Compound & Symmetry & Functional & Electronic mean free path ℓ at T = 300 K calculated with r²SCAN [nm] \\
\hline
CaZrB$_4$ & P6/mmm, #191 & phonons alone in r²SCAN, at 300 K & 11.0 \\
LiNiP & P4/nmm, #129 & phonons alone in r²SCAN, at 300 K & 2.8 \\